Computed values

At the a learned potential, harmonic, on a structure that the potential relaxed and DFT didn't level, Ba5In2O5Tl3 (P4/mmm) shows a lowest Γ-point optical phonon frequency from a machine-learned potential (negative if imaginary) of 24 cm^-1, a maximum phonon frequency at Γ from a machine-learned interatomic potential (no NAC) of 374 cm^-1, a lowest vibrational wavenumber among modes that double the unit cell (machine-learned force field, negative when imaginary) of -10 cm^-1, a MLIP minimum phonon frequency ω_min (negative if imaginary, otherwise 0) of -10 cm^-1 and a highest phonon wavenumber calculated with a machine-learning force field of 414 cm^-1.
At the a learned potential, harmonic, on a structure that the potential relaxed and DFT didn't level, Cu2MgO4Ti (C2/m) shows a lowest Γ-point optical phonon frequency from a machine-learned potential (negative if imaginary) of 91 cm^-1, a maximum phonon frequency at Γ from a machine-learned interatomic potential (no NAC) of 746 cm^-1, a lowest vibrational wavenumber among modes that double the unit cell (machine-learned force field, negative when imaginary) of -40 cm^-1, a MLIP minimum phonon frequency ω_min (negative if imaginary, otherwise 0) of -40 cm^-1 and a highest phonon wavenumber calculated with a machine-learning force field of 810 cm^-1.
According to a learned potential, harmonic, on a structure that the potential relaxed and DFT didn't, Be2F8KLi2Na (P21/m) (element: Li) has a lowest Γ-point optical phonon frequency from a machine-learned potential (negative if imaginary) of -173 cm^-1, a maximum phonon frequency at Γ from a machine-learned interatomic potential (no NAC) of 917 cm^-1, a lowest vibrational wavenumber among modes that double the unit cell (machine-learned force field, negative when imaginary) of -173 cm^-1, a MLIP minimum phonon frequency ω_min (negative if imaginary, otherwise 0) of -173 cm^-1 and a highest phonon wavenumber calculated with a machine-learning force field of 991 cm^-1.
According to a learned potential, harmonic, on a structure that the potential relaxed and DFT didn't, Nb5TcNi2B6 (Cm) (element: Tc) has a lowest Γ-point optical phonon frequency from a machine-learned potential (negative if imaginary) of 136 cm^-1, a maximum phonon frequency at Γ from a machine-learned interatomic potential (no NAC) of 636 cm^-1, a lowest vibrational wavenumber among modes that double the unit cell (machine-learned force field, negative when imaginary) of 71 cm^-1, a MLIP minimum phonon frequency ω_min (negative if imaginary, otherwise 0) of 0 cm^-1, a highest phonon wavenumber calculated with a machine-learning force field of 646 cm^-1 and a first moment of the normalised phonon DOS from a machine-learned potential of 361 cm^-1.
According to a learned potential, harmonic, on a structure that the potential relaxed and DFT didn't, MoBe (Pmma) has a lowest Γ-point optical phonon frequency from a machine-learned potential (negative if imaginary) of -76 cm^-1, a maximum phonon frequency at Γ from a machine-learned interatomic potential (no NAC) of 515 cm^-1, a lowest vibrational wavenumber among modes that double the unit cell (machine-learned force field, negative when imaginary) of -112 cm^-1, a MLIP minimum phonon frequency ω_min (negative if imaginary, otherwise 0) of -112 cm^-1 and a highest phonon wavenumber calculated with a machine-learning force field of 526 cm^-1.
According to a learned potential, harmonic, on a structure that the potential relaxed and DFT didn't, BF7S (P213) has a lowest Γ-point optical phonon frequency from a machine-learned potential (negative if imaginary) of -14 cm^-1, a maximum phonon frequency at Γ from a machine-learned interatomic potential (no NAC) of 1174 cm^-1, a lowest vibrational wavenumber among modes that double the unit cell (machine-learned force field, negative when imaginary) of -9 cm^-1 and a highest phonon wavenumber calculated with a machine-learning force field of 1193 cm^-1.
According to a learned potential, harmonic, on a structure that the potential relaxed and DFT didn't, Li3SrN3 (P1) has a lowest Γ-point optical phonon frequency from a machine-learned potential (negative if imaginary) of 114 cm^-1, a maximum phonon frequency at Γ from a machine-learned interatomic potential (no NAC) of 1426 cm^-1, a lowest vibrational wavenumber among modes that double the unit cell (machine-learned force field, negative when imaginary) of 5 cm^-1, a MLIP minimum phonon frequency ω_min (negative if imaginary, otherwise 0) of 0 cm^-1, a highest phonon wavenumber calculated with a machine-learning force field of 1426 cm^-1 and a first moment of the normalised phonon DOS from a machine-learned potential of 362 cm^-1.
At the a learned potential, harmonic, on a structure that the potential relaxed and DFT didn't level, TiMo4N3 (Cmcm) shows a lowest Γ-point optical phonon frequency from a machine-learned potential (negative if imaginary) of 83 cm^-1, a maximum phonon frequency at Γ from a machine-learned interatomic potential (no NAC) of 667 cm^-1, a lowest vibrational wavenumber among modes that double the unit cell (machine-learned force field, negative when imaginary) of 39 cm^-1, a MLIP minimum phonon frequency ω_min (negative if imaginary, otherwise 0) of 0 cm^-1, a highest phonon wavenumber calculated with a machine-learning force field of 674 cm^-1 and a first moment of the normalised phonon DOS from a machine-learned potential of 339 cm^-1.
At the a learned potential, harmonic, on a structure that the potential relaxed and DFT didn't level, AsIn2Te (R-3m) shows a lowest Γ-point optical phonon frequency from a machine-learned potential (negative if imaginary) of 78 cm^-1, a maximum phonon frequency at Γ from a machine-learned interatomic potential (no NAC) of 147 cm^-1, a lowest vibrational wavenumber among modes that double the unit cell (machine-learned force field, negative when imaginary) of 39 cm^-1, a MLIP minimum phonon frequency ω_min (negative if imaginary, otherwise 0) of 0 cm^-1, a highest phonon wavenumber calculated with a machine-learning force field of 170 cm^-1 and a first moment of the normalised phonon DOS from a machine-learned potential of 100 cm^-1.
According to a learned potential, harmonic, on a structure that the potential relaxed and DFT didn't, CuGe3Ta5 (P63/mcm) (element: Ge) has a lowest Γ-point optical phonon frequency from a machine-learned potential (negative if imaginary) of 68 cm^-1, a maximum phonon frequency at Γ from a machine-learned interatomic potential (no NAC) of 255 cm^-1, a lowest vibrational wavenumber among modes that double the unit cell (machine-learned force field, negative when imaginary) of 52 cm^-1, a MLIP minimum phonon frequency ω_min (negative if imaginary, otherwise 0) of 0 cm^-1, a highest phonon wavenumber calculated with a machine-learning force field of 259 cm^-1 and a first moment of the normalised phonon DOS from a machine-learned potential of 162 cm^-1.
At the a learned potential, harmonic, on a structure that the potential relaxed and DFT didn't level, LaAl3C3 (P63/mmc) shows a lowest Γ-point optical phonon frequency from a machine-learned potential (negative if imaginary) of -139 cm^-1, a maximum phonon frequency at Γ from a machine-learned interatomic potential (no NAC) of 818 cm^-1, a lowest vibrational wavenumber among modes that double the unit cell (machine-learned force field, negative when imaginary) of -137 cm^-1, a MLIP minimum phonon frequency ω_min (negative if imaginary, otherwise 0) of -139 cm^-1 and a highest phonon wavenumber calculated with a machine-learning force field of 818 cm^-1.
At the a learned potential, harmonic, on a structure that the potential relaxed and DFT didn't level, O3W (P63/mcm) shows a lowest Γ-point optical phonon frequency from a machine-learned potential (negative if imaginary) of -190 cm^-1, a maximum phonon frequency at Γ from a machine-learned interatomic potential (no NAC) of 1068 cm^-1, a lowest vibrational wavenumber among modes that double the unit cell (machine-learned force field, negative when imaginary) of -133 cm^-1, a MLIP minimum phonon frequency ω_min (negative if imaginary, otherwise 0) of -190 cm^-1 and a highest phonon wavenumber calculated with a machine-learning force field of 1069 cm^-1.